First-principles data

A sheet of ordered W0.5Mo0.5S2 (+2% in-plane uniaxial strain perpendicular to the shortest lattice vector) was studied in GFN1-xTB (tight binding), where its calculated Eg equals 1.52 eV. Fe5Co2Ni3 in P4/mmm was studied in GGA-PBEsol, where its cell parameter a equals 2.478 Å, its unit cell dimension c equals 17.54 Å, its mass density equals 8.841 g/cm³, its average nearest-neighbor distance equals 2.473 Å, its minimum first-shell distance around Co equals 2.464 Å and its maximum distance from Co to its first-shell neighbors equals 2.486 Å. Within rev-vdW-DF2, MnNiTe2 in R3m is found to have a magnetization M of 0.84 μ_B/atom. A sheet of S2Sn was studied in CHGNet 0.3.0 (machine-learned potential), where its min. optical phonon freq. at Γ (imag. as negative) equals 160.4 cm-1.